When scission of surface-bound Mo(C₆H₆)₂ into surface-bound Mo(C₆H₆) and C₆H₆ on Mo(321) is calculated with rev-vdW-DF2 (remark: this method puts whole depositions too far uphill), the reaction energy (each species adsorbed separately) is -1.21 eV. When SiO2 (space group P3121) (α-quartz structure, in shear on (10-11) along [-12-10], other stresses relaxed) is calculated with DFT (r2SCAN) (remark: the indices depend on the axes' setting, which may be turned 180° about c from the usual one; on a k-mesh that may miss the band edges), the calculated band gap (at 17.5% shear strain) is 6.26 eV, the calculated band gap (at 21% shear strain) is 6.06 eV, the calculated band gap (at 24.5% shear strain) is 5.82 eV, the calculated band gap (at 28% shear strain) is 5.50 eV, the calculated band gap (at 31.5% shear strain) is 5.14 eV and the calculated band gap (at 33.2% shear strain) is 4.95 eV.